Computed values

- tetragonal Y2LuAlO (space group P4/mmm), under an applied pressure of 10 GPa: DFT-r2SCAN density of states within about 0.2 eV of the Fermi energy 0.512 states/eV per atom